Calculated properties

We ran GW (G0W0@PBE) on Ca$_3$AsSb in Pm$\bar{3}$m (+2.4% [110] uniaxial strain) and found that its calculated smallest direct gap is 0.853 eV. We ran GGA-PBEsol on a sheet of InTe and found that its ionization energy is 5.47 eV. When ordered In$_{0.5}$Al$_{0.5}$P in P$\bar{4}$m2 (-0.5% [001] uniaxial strain) is calculated with revPBE+D3(BJ), the volume is 22.3 Å³/atom. We ran rSCAN on SnSi$_{11}$ in P3m1 and found that its density of states within about 0.4 eV of the Fermi level is 0.057 states/eV per atom. We ran HSE on Mg2ZrTiO6 in P4mm and found that its calculated smallest direct gap is 4.655 eV. When PtRu$_3$GeSi$_3$ in Pm is calculated with GGA-PBE, the density of states within about 0.2 eV of the Fermi level is 0.497 states/eV per atom. We ran DFT-LDA on PbGe$_2$C in P3m1 (under 1 GPa pressure) and found that its volume is 18.3 Å³/atom. When NbFeBi in F$\bar{4}$3m (at the lattice parameters of NbFeSb) is calculated with r²SCAN, the net moment is 0.00 μB/atom. We ran DFT-LDA on indium fluoride in P$\bar{3}$m1 (under 12 GPa pressure) (remark: doubtful; without LO-TO splitting) and found that its top optical phonon is 657 cm-1. We ran GFN1-xTB (tight binding) on Mo4S5Se3 in Pm (Pm order with 35% unlike pairs) (remark: doubtful: it relaxed to a cell whose proportions differ from the given one's by over 8%) and found that its volume is 18.7 Å³/atom. We ran r²SCAN on MgMn2SbBi in P3m1 and found that its density of states within about 0.2 eV of the Fermi level is 0.778 states/eV per atom, its spin polarisation near the Fermi level is 2.60 % and its largest spin moment on one atom is 2.726 μB. We ran GGA-PBE on ZrTa$_2$C$_3$ in C2/m and found that its density of states within about 0.4 eV of the Fermi level is 0.288 states/eV per atom and its energy relative to the Immm order is -9.152 meV/atom.